## ScMnRh2 (Fm-3m)
r²SCAN results
wavenumber of the lowest-lying optical phonon at the Brillouin zone centre (negative if imaginary): 167.6 cm⁻¹

## cubic WPd12 (Im-3), neutral C interstitial defect, supercell size: 26 atoms
OFR2 results
electronic density of states near the Fermi level (within about 0.4 eV): 0.936 states/eV per atom

## rhombohedral SrTlSCl (R3m), N atom occupying a S lattice site, site fraction 1/7
HISS results
remark: doubtful
computed widest DOS gap near the Fermi level EF: 2.218 eV

## monoclinic InAl5 (P2/m)
r²SCAN results
remark: doubtful
electronic density of states near the Fermi level (within about 0.4 eV): 0.340 states/eV per atom